First-principles data

According to DFT-r2SCAN, Ga2CuTa in P4/mmm has an elastic stiffness c13 of 109.0 GPa, an elastic stiffness c33 of 269.9 GPa, an elastic stiffness c44 of 83.51 GPa, a Poisson's ratio (Hill) of 0.278, a polycrystalline longitudinal sound velocity of 4.983 km s⁻¹ and a S-wave velocity of the polycrystalline material of 2.765 km s⁻¹.

According to DFT-PBEsol, GaZnAgSr in R3m has an elastic stiffness c13 of 21.38 GPa, an elastic stiffness c33 of 69.70 GPa, an elastic stiffness c44 of 13.51 GPa, a ħω_p (directional average) of 5.017 eV, an ab-plane unscreened plasma frequency of 5.749 eV and a direction-averaged resistivity scaling figure of merit (ρ0λ) of 14.84 10⁻¹⁶ Ω m².

At the DFT-PBEsol level, SrAgNiZn in R3m shows an elastic stiffness c13 of 18.55 GPa, an elastic stiffness c33 of 76.36 GPa, an elastic stiffness c44 of 10.79 GPa, a ħω_p (directional average) of 4.408 eV, an ab-plane unscreened plasma frequency of 5.060 eV and an intraband plasma frequency ωp (E ∥ c) of 2.662 eV.

At the HSE06+D3(BJ) level, LuH2Br in R-3m shows an elastic stiffness c13 of 9.31 GPa, an elastic stiffness c33 of 60.27 GPa, an elastic stiffness c44 of 12.90 GPa and a Poisson's ratio (Hill) of 0.237.

At the DFT-PBEsol level, Y2O2Te in P-3m1 shows an elastic stiffness c13 of 66.13 GPa, an elastic stiffness c33 of 198.3 GPa, an elastic stiffness c44 of 71.80 GPa, a Poisson's ratio (Hill) of 0.258, a polycrystalline longitudinal sound velocity of 5.566 km s⁻¹ and a S-wave velocity of the polycrystalline material of 3.180 km s⁻¹.

At the DFT-r2SCAN level, Pd2CoFe3 in P4/mmm shows an elastic stiffness c13 of 156.5 GPa, an elastic stiffness c33 of 247.6 GPa, an elastic stiffness c44 of 102.3 GPa, a highest spin moment of any atom of 3.337 μ_B, a Poisson's ratio (Hill) of 0.316 and a polycrystalline longitudinal sound velocity of 5.495 km s⁻¹.

According to DFT (LDA), PtKO6I in P312 has an elastic stiffness c13 of 32.62 GPa, an elastic stiffness c33 of 47.82 GPa, an elastic stiffness c44 of 22.50 GPa, a Poisson's ratio (Hill) of 0.300, a polycrystalline longitudinal sound velocity of 4.279 km s⁻¹ and a S-wave velocity of the polycrystalline material of 2.287 km s⁻¹.

According to DFT-PBEsol, Sb2CrO2S3 in I4/mmm has an elastic stiffness c13 of 46.37 GPa, an elastic stiffness c33 of 162.0 GPa, an elastic stiffness c44 of 41.46 GPa, a highest spin moment of any atom of 2.654 μ_B, a Poisson's ratio (Hill) of 0.295 and a polycrystalline longitudinal sound velocity of 5.320 km s⁻¹.

At the DFT-PBEsol level, SrIrRhO6 in P312 shows an elastic stiffness c13 of 60.08 GPa, an elastic stiffness c33 of 84.83 GPa, an elastic stiffness c44 of 36.60 GPa, a highest spin moment of any atom of 0.484 μ_B, a Poisson's ratio (Hill) of 0.329 and a polycrystalline longitudinal sound velocity of 4.731 km s⁻¹.

At the DFT-PBEsol level, CdPbSTe in R3m shows an elastic stiffness c13 of 6.84 GPa, an elastic stiffness c33 of 25.82 GPa, an elastic stiffness c44 of 13.91 GPa, a Poisson's ratio (Hill) of 0.338, a polycrystalline longitudinal sound velocity of 2.444 km s⁻¹ and a S-wave velocity of the polycrystalline material of 1.210 km s⁻¹.

According to DFT-PBEsol, BeCd3STe3 in R3m has an elastic stiffness c13 of 33.20 GPa, an elastic stiffness c33 of 91.75 GPa, an elastic stiffness c44 of 15.13 GPa, a Poisson's ratio (Hill) of 0.336, a polycrystalline longitudinal sound velocity of 3.596 km s⁻¹ and a S-wave velocity of the polycrystalline material of 1.788 km s⁻¹.

At the DFT-r2SCAN level, Cd2BeS2Se in I-4m2 shows an elastic stiffness c13 of 57.83 GPa, an elastic stiffness c33 of 100.6 GPa, an elastic stiffness c44 of 21.93 GPa, a Poisson's ratio (Hill) of 0.355, a polycrystalline longitudinal sound velocity of 4.518 km s⁻¹ and a S-wave velocity of the polycrystalline material of 2.144 km s⁻¹.

At the GFN1-xTB (tight binding) level, TiSi5C6 in P3m1 shows an elastic stiffness c13 of 96.34 GPa, an elastic stiffness c33 of 358.0 GPa, an elastic stiffness c44 of 73.37 GPa, a Poisson's ratio (Hill) of 0.278, a polycrystalline longitudinal sound velocity of 10.15 km s⁻¹ and a S-wave velocity of the polycrystalline material of 5.633 km s⁻¹.

According to DFT-PBEsol, Al2MgHf in P4/mmm has an elastic stiffness c13 of 57.48 GPa, an elastic stiffness c33 of 174.8 GPa, an elastic stiffness c44 of 79.13 GPa, a ħω_p (directional average) of 5.250 eV, an ab-plane unscreened plasma frequency of 5.113 eV and an intraband plasma frequency ωp (E ∥ c) of 5.514 eV.

At the DFT-PBEsol level, NbWAl in I4mm shows an elastic stiffness c13 of 131.8 GPa, an elastic stiffness c33 of 305.1 GPa, an elastic stiffness c44 of 94.41 GPa, a ħω_p (directional average) of 3.759 eV, an ab-plane unscreened plasma frequency of 3.576 eV and an intraband plasma frequency ωp (E ∥ c) of 4.100 eV.

According to DFT-PBEsol, SnTi2N in R3m has an elastic stiffness c13 of 108.8 GPa, an elastic stiffness c33 of 285.7 GPa, an elastic stiffness c44 of 95.50 GPa, a ħω_p (directional average) of 4.510 eV, an ab-plane unscreened plasma frequency of 5.199 eV and an intraband plasma frequency ωp (E ∥ c) of 2.637 eV.

At the DFT-PBEsol level, SnBaTe2 in R-3m shows an elastic stiffness c13 of 32.06 GPa, an elastic stiffness c33 of 58.51 GPa, an elastic stiffness c44 of 34.61 GPa, a Poisson's ratio (Hill) of 0.276, a polycrystalline longitudinal sound velocity of 3.341 km s⁻¹ and a S-wave velocity of the polycrystalline material of 1.859 km s⁻¹.

According to GAM, AuRb2Cl in R-3m has an elastic stiffness c13 of 10.26 GPa, an elastic stiffness c33 of 19.29 GPa, an elastic stiffness c44 of 9.81 GPa, a Poisson's ratio (Hill) of 0.285, a polycrystalline longitudinal sound velocity of 2.308 km s⁻¹ and a S-wave velocity of the polycrystalline material of 1.266 km s⁻¹.

At the rVV10 level, AsAt3 in R-3 shows an elastic stiffness c13 of 11.25 GPa, an elastic stiffness c33 of 27.85 GPa, an elastic stiffness c44 of 8.32 GPa and a Poisson's ratio (Hill) of 0.279.

At the DFT-PBEsol level, WAlC2 in P3m1 shows an elastic stiffness c13 of 147.0 GPa, an elastic stiffness c33 of 270.8 GPa, an elastic stiffness c44 of 53.67 GPa, a ħω_p (directional average) of 3.478 eV, an ab-plane unscreened plasma frequency of 3.353 eV and an intraband plasma frequency ωp (E ∥ c) of 3.715 eV.

According to DFT-PBEsol, AlRh2Nb in P4/mmm has an elastic stiffness c13 of 171.7 GPa, an elastic stiffness c33 of 346.7 GPa, an elastic stiffness c44 of 133.7 GPa, a ħω_p (directional average) of 6.313 eV, an ab-plane unscreened plasma frequency of 6.175 eV and an intraband plasma frequency ωp (E ∥ c) of 6.580 eV.

According to DFT-PBEsol, GaTa2C in R3m has an elastic stiffness c13 of 148.6 GPa, an elastic stiffness c33 of 341.3 GPa, an elastic stiffness c44 of 150.2 GPa, a ħω_p (directional average) of 5.010 eV, an ab-plane unscreened plasma frequency of 5.865 eV and an intraband plasma frequency ωp (E ∥ c) of 2.549 eV.

According to DFT-HSE06, InWZr2 in P4/mmm has an elastic stiffness c13 of 98.20 GPa, an elastic stiffness c33 of 158.1 GPa, an elastic stiffness c44 of 47.45 GPa, a Poisson's ratio (Hill) of 0.322, a polycrystalline longitudinal sound velocity of 4.537 km s⁻¹ and a S-wave velocity of the polycrystalline material of 2.324 km s⁻¹.

According to DFT-r2SCAN, NiCo3La2 in R-3m (remark: doubtful: it relaxed to a cell whose proportions differ from the given one's by over 8%) has an elastic stiffness c13 of 56.30 GPa, an elastic stiffness c33 of 95.48 GPa, an elastic stiffness c44 of 27.90 GPa, an ω_max(Γ) of the simulation cell of 243.5 cm^-1, a highest spin moment of any atom of 1.495 μ_B and a Poisson's ratio (Hill) of 0.345.